First-principles data

1. AlPt2SrTi (space group I-4m2): r2SCAN meta-GGA a-axis lattice constant 4.199 Å, c 11.48 Å, ρ 9.069 g/cc, mean nearest-neighbour (NN) spacing 2.713 Å
2. GeLi2PbS4 (space group I-42m), -2.4% axial strain in the [001] direction: HLE16 average ε_∞ 5.616, directionally averaged long-wavelength refractive index 2.370, birefringence (n_e − n_o) 0.046